Simulation summary

Within HSE06, N substituting for O, with H added, near the a-Al₂O₃/a-In₃GaZn₂O₈ interface (a-In₃GaZn₂O₈ side of interface 1, d = 6.9 Å) (remark: one site in one model; not checked against measurements) is found to have an E_bind (> 0 if bound) relative to interstitial H 5.3 Å into amorphous In₃GaZn₂O₈, E_F at CBM (a-In₃GaZn₂O₈) of 0.20 eV.